Simulation summary

formula  case  method  remark  Li 1s XPS chemical shift vs. Li on the Hf site (q = -3) [eV]
m-HfO2  defect pair of Sn incorporated on the Hf sublattice and a Li interstitial defect, charge -1, atom: Li with 4 O at 1.83 to 1.98 Å, 4 Hf at 2.49 to 2.84 Å and 1 Sn at 2.65 Å, part of the defect  HSE06 ΔSCF on r2SCAN geometries  such values missed their lab check, which had only other elements  0.37